clean (100)-oriented TiN surface, bis(ethylcyclopentadienyl)ruthenium adsorbed on a full inhibitor layer of 2,2,6,6-tetramethyl-3,5-heptanedione (enol) (bound by Hthd → C11H19O2* + ½ H2; 1.7 per nm²), cell footprint 1.78 nm² by r2SCAN+rVV10 (remark: not checked against measurements; its electronic state is in doubt) => E_ads of the molecule (negative = bound) -0.72 eV
amorphous HfO2 with 6.7 OH per nm², butylsilane adsorbed, 1.19 nm² cell by ωB97M-V//r2SCAN+rVV10 (remark: not checked against measurements; one patch of a glass that a learned potential made) => E_ads of the molecule (negative = bound) -0.94 eV